When a T-phase (P42/nmc) Hf$_{0.5}$Zr$_{0.5}$O$_{2}$ (101) film with 5 layers of metal ions and vacuum on both sides (indexed using lattice parameters 3.6, 3.6 and 5.2 Å, alternating planes of hafnium and zirconium, uptake of 2 H$_{2}$O per 45 Å² cell on each face) is calculated with PBEsol on r²SCAN+rVV10 geometries (remark: not checked against measurements; it may have no barrier to the lower form; sensitive to the arrangement of H; only metastable), the size of the vacuum-level shift from one face to the other is 0.42 eV.
We ran r²SCAN+rVV10 on a free-standing (100) film of 6 cation layers cut from monoclinic (P21/c) ZrO2 (with 4 H2O taken up on each face per 28 Å² cell) (remark: not checked against measurements; some molecules are loosely bound and turn easily; sensitive to the arrangement of H) and found that its size of the vacuum-level shift from one face to the other is 0.09 eV and its ionization potential change ΔI compared with the bare slab (bulk valence band top to vacuum level, both faces averaged) is -0.06 eV.
When a free-standing brookite TiO$_{2}$(100) slab with 6 cation layers (indexed in a 9.2 × 5.4 × 5.1 Å basis, double-sided HF adsorption, 1 per side per 28 Å² cell) is calculated with r²SCAN+rVV10 (remark: not checked against measurements; sensitive to the arrangement of H), the size of the vacuum-level shift from one face to the other is 0.00 eV and the ionization potential change ΔI compared with the bare slab (bulk valence band top to vacuum level, both faces averaged) is 0.17 eV.
When a vacuum-separated HfO$_{2}$ ($\bar{1}$01) slab containing 8 cation layers and constructed from the monoclinic structure (space group P21/c) (NH-for-O exchange at a coverage of 1 per 35 Å² on each surface) is calculated with r²SCAN+rVV10 (remark: not checked against measurements; sensitive to the arrangement of H), the size of the vacuum-level shift from one face to the other is 0.00 eV and the ionization potential change ΔI compared with the bare slab (bulk valence band top to vacuum level, both faces averaged) is -0.64 eV.
We ran r²SCAN on r²SCAN+rVV10 geometries on a freestanding 6-cation-layer ($\bar{2}$01) slab cleaved from bulk C2/m β-Ga$_{2}$O$_{3}$ (Miller indices referred to a 12.2 × 3.0 × 5.8 Å cell, 2×1 surface cell, 2 HCl adsorbed per 45 Å² cell on each surface) (remark: not checked against measurements; sensitive to the arrangement of H) and found that its size of the vacuum-level shift from one face to the other is 0.00 eV.